First-principles data

Within PET-OMat-S (machine-learned potential), CsRbSnI6 (F-43m, cubic) (remark: doubtful: the cell and its end members may not have kept one structure) is found to have a mixing energy relative to Cs2SnI6 and Rb2SnI6 in the Fm-3m structure of 0.492 meV/atom.